K3Ag2O4 [Cmcm] | r²SCAN | atomic volume: 18.7 Å3/atom
tetragonal CeCuOSe [P4/nmm] | PBE | calculated band gap: 0.00 eV